Ni8P (I4/mmm), Pt substituting for Ni (next to 11 Ni and 1 P), 1 in 24 by GGA-PBEsol → density of states N(E) averaged over approximately E$_F$ ± 0.4 eV 1.342 states/eV per atom, near-E$_F$ spin polarization -24.79 %, net spin magnetization integrated over the cell 6.358 Bohr magnetons, maximum local spin moment 0.370 Bohr magnetons
W$_2$V$_4$O$_{11}$N (Cm) by HSE → density of states N(E) averaged over approximately E$_F$ ± 0.4 eV 0.005 states/eV per atom, maximum local spin moment 1.607 Bohr magnetons
AuIn3SnSb (Pmm2), Zn substituting for Sn, 1 in 4 by HSE → density of states N(E) averaged over approximately E$_F$ ± 0.4 eV 0.374 states/eV per atom
Sn$_2$Si$_5$C$_4$Ge$_3$ (P1), neutral point defect V$_\text{Si}$ (site 2 of 5), supercell of 28 atoms by DFT-LDA → density of states N(E) averaged over approximately E$_F$ ± 0.4 eV 0.144 states/eV per atom